{"formula": "Rh2O3(II)-type gallium oxide", "xc": "PBEsol", "min. optical phonon freq. at Γ (imag. as negative) [1/cm]": 135.0, "mean high-frequency relative permittivity": 4.690, "isotropically averaged refractive index n(λ → ∞)": 2.166, "lab value": "Ga2O3 (C2/m): refractive index = 1.92 (at 589 nm); Ga2O3 (β, C2/m): electronic permittivity = 3.57"}
{"formula": "MoRu3", "sg": "P63/mmc", "case": "on the lattice of MoCo3", "xc": "MACE-MPA-0 (machine-learned potential)", "min. optical phonon freq. at Γ (imag. as negative) [1/cm]": 164.6}
{"formula": "YScCS", "sg": "P6_3mc, hexagonal", "xc": "HSE06", "min. optical phonon freq. at Γ (imag. as negative) [1/cm]": 81.36}
{"formula": "Zr6CuIn", "sg": "Pm-3, cubic", "xc": "PBEsol", "min. optical phonon freq. at Γ (imag. as negative) [1/cm]": 106.5, "EPC constant λ": 0.629, "mean free path of electrons at 300 K [nm]": 4.800}
{"formula": "PbZn3S2Se2", "sg": "Pm, monoclinic", "xc": "HSE06", "min. optical phonon freq. at Γ (imag. as negative) [1/cm]": 35.44}
{"formula": "CdSc2O4", "sg": "P-42m", "xc": "r2SCAN", "min. optical phonon freq. at Γ (imag. as negative) [1/cm]": 104.5}
{"formula": "Ca2BiTaO6", "sg": "R-3, rhombohedral", "xc": "PBEsol", "min. optical phonon freq. at Γ (imag. as negative) [1/cm]": 95.26, "mean high-frequency relative permittivity": 5.488, "isotropically averaged refractive index n(λ → ∞)": 2.343, "signed birefringence (nε − nω)": -0.037}
{"formula": "Mg4SeTe3", "sg": "I-42m", "case": "+0.8% biaxial strain in the (001) plane", "xc": "PBEsol", "min. optical phonon freq. at Γ (imag. as negative) [1/cm]": 55.81, "mean high-frequency relative permittivity": 5.440, "isotropically averaged refractive index n(λ → ∞)": 2.333, "signed birefringence (nε − nω)": -0.001}
{"formula": "Be3N2", "sg": "P63/mmc", "xc": "PBEsol", "min. optical phonon freq. at Γ (imag. as negative) [1/cm]": 240.7, "mean high-frequency relative permittivity": 4.848, "isotropically averaged refractive index n(λ → ∞)": 2.202, "signed birefringence (nε − nω)": 0.208}
{"formula": "LaLuCu2O2Se2", "sg": "P4mm, tetragonal", "case": "-0.8% uniaxial strain along [100]", "xc": "r2SCAN+D4", "min. optical phonon freq. at Γ (imag. as negative) [1/cm]": 51.76, "mean high-frequency relative permittivity": 7.322, "isotropically averaged refractive index n(λ → ∞)": 2.706}
{"formula": "Cu2ZrP2", "sg": "P-3m1, trigonal", "xc": "PET-OMat-S (machine-learned potential)", "min. optical phonon freq. at Γ (imag. as negative) [1/cm]": 105.5}
{"formula": "CsRb2Br3", "sg": "P-3m1, trigonal", "case": "on the lattice of CsRb2Cl3", "xc": "LDA", "min. optical phonon freq. at Γ (imag. as negative) [1/cm]": 64.04}
{"formula": "NbPt", "sg": "Amm2, orthorhombic", "xc": "r2SCAN", "min. optical phonon freq. at Γ (imag. as negative) [1/cm]": 76.23}
{"formula": "ZrSeTe", "sg": "P6_3mc, hexagonal", "xc": "rVV10", "min. optical phonon freq. at Γ (imag. as negative) [1/cm]": 15.86}
{"formula": "ZrTa2C", "sg": "Cmmm, orthorhombic", "case": "-1% biaxial strain in the (001) plane", "xc": "HSE06", "min. optical phonon freq. at Γ (imag. as negative) [1/cm]": 115.3}
{"formula": "ordered Sr0.5Ca0.5YAu2Zn2", "sg": "C2/m, monoclinic", "case": "-2.4% biaxial strain in the (001) plane", "xc": "PBEsol", "min. optical phonon freq. at Γ (imag. as negative) [1/cm]": 43.50}
{"formula": "dicobalt nitride (Co2N)", "sg": "Pnnm, orthorhombic", "case": "+5.4% shear strain between [010] and [100]", "xc": "HSE06", "min. optical phonon freq. at Γ (imag. as negative) [1/cm]": 53.07}
{"formula": "B2 RhIn", "case": "+1.6% biaxial strain in the (110) plane", "xc": "LDA", "min. optical phonon freq. at Γ (imag. as negative) [1/cm]": 158.7}
{"formula": "Ni3Ag", "sg": "Pm-3m", "case": "on the lattice of Ni3In", "xc": "SevenNet-0 (machine-learned potential)", "min. optical phonon freq. at Γ (imag. as negative) [1/cm]": 86.66}
{"formula": "hexagonal cadmium telluride", "xc": "HSE06", "min. optical phonon freq. at Γ (imag. as negative) [1/cm]": 30.33}
{"formula": "RbLiSnCl6", "sg": "P312", "case": "at 2 GPa", "xc": "r2SCAN", "min. optical phonon freq. at Γ (imag. as negative) [1/cm]": 44.91, "mean high-frequency relative permittivity": 2.725, "isotropically averaged refractive index n(λ → ∞)": 1.651, "signed birefringence (nε − nω)": -0.065}
{"formula": "ordered Hf0.5Zr0.5SSe", "sg": "Cm, monoclinic", "xc": "optB88-vdW", "min. optical phonon freq. at Γ (imag. as negative) [1/cm]": 57.92}
{"formula": "La2Rh2AlSi", "sg": "P4mm, tetragonal", "case": "on the lattice of La2Co2AlSi", "xc": "HSE06", "min. optical phonon freq. at Γ (imag. as negative) [1/cm]": 100.6}
{"formula": "TiNbAu", "sg": "P4/nmm", "xc": "SevenNet-l3i5 (machine-learned potential)", "min. optical phonon freq. at Γ (imag. as negative) [1/cm]": 63.32}